DFT results

A top Ti atom (originally bonded to 5 O) carrying 4 tfac (the surface has 4 H on its O atoms; tfac = trifluoroacetylacetonate) on pristine rutile TiO2(110) (1.15 nm² cell) was studied in r2SCAN+rVV10 (remark: crowded by its periodic images; sensitive to the slab's thickness), where its Bader net atomic charge (NAC) of Ti equals 2.37 e, its total Bader charge on the ligands equals -2.61 e, its displacement of the Ti atom away from the surface equals 3.38 angstrom, its d_min(Ti–surface) equals 1.80 angstrom and its number of surface bonds retained by the Ti atom equals 1.